Simulation summary

Crystal, System, Method, Remark, Shortest Mo-N distance from the solute [Å], Shortest Mo-Ru distance from the solute [Å], Shortest Mo-Al distance from the solute [Å], Bader charge of the Mo solute [e], Magnetic moment of the Mo solute (Hirshfeld) [Bohr magnetons], Mo solute Voronoi volume [Å³]
Mo at the Ru(0001)/N-terminated wurtzite AlN(000-1) coincidence interface, "lowest-energy site, one solute atom per 0.76 nm², 4:3 surface unit cell match, twist angle 30°, AlN strain 0.5% and 0.5%", r²SCAN, "an idealized interface, with no sites tried inside the AlN", 2.34, 2.59, 2.88, 1.09, 0.00, 13.2